First-principles data

cubic Cu$_3$Y$_3$Sb$_4$ (I-43d); r2SCAN, for one domain at 0 K; unsigned longitudinal piezoelectric modulus d in the c direction: 0.0 pC/N
monoclinic Ba$_3$B$_2$S$_6$ (C2/c); r2SCAN meta-GGA; ΔE$_f$: -1.67 eV atom⁻¹
Y8C5 (C2/m); r2SCAN meta-GGA; ΔE$_f$: -0.37 eV atom⁻¹
rhombohedral Th$_2$AsI$_2$ (R-3m); r2SCAN+rVV10, harmonic; minimum r2SCAN phonon frequency at cell-doubling zone-boundary points (negative if imaginary): 12 1/cm; highest zone-centre mode frequency from r²SCAN, neglecting LO–TO splitting: 226 1/cm; softest optical mode frequency at the Γ point (r2SCAN, negative for an unstable mode): 60 1/cm; r²SCAN mean phonon frequency: 109 1/cm; zero-point energy E$_{ZP}$ from r2SCAN phonons: 20.2 meV/atom; first phonon band gap edge ratio from r2SCAN (upper/lower, 1 when there is no gap): 1.31
hexagonal In$_4$Rh$_2$Ho$_3$ (P-6), temperature: 300; self-consistent phonons (a learned potential corrected by r2SCAN+rVV10, on DFT's structure as the potential relaxed it when warm); lowest static mode wavenumber in the superlattice at room temperature from SCPH using an r2SCAN-corrected machine-learned force field: 30 1/cm; static ω of the softest cell-doubling phonon (T = 300 K, SCPH, r²SCAN-corrected ML potential): 35 1/cm; lowest static optical phonon frequency at Γ (SCPH, r²SCAN-corrected potential, 300 K): 73 1/cm; lattice anharmonicity σ for thermal plus zero-point displacements at room temperature by SCPH with an r2SCAN-corrected machine-learning force field: 0.21; V(300 K) from SCPH with an ML potential corrected to r²SCAN: 21.95 A^3/atom; SCPH lattice vibrational free energy at room temperature (r2SCAN-corrected machine-learned force field): -52.4 meV/atom
tetragonal ThPd$_2$O$_4$ (I4$_1$/a); r2SCAN meta-GGA; elastic shear modulus: 56.4 GPa; elastic modulus (E): 154 GPa
CaMoN2 (P63/mmc); r2SCAN meta-GGA; cell volume per atom: 11.2 A^3/atom
orthorhombic Pd$_3$MgAs (Pnma); r2SCAN+rVV10; cell volume per atom: 16.1 A^3/atom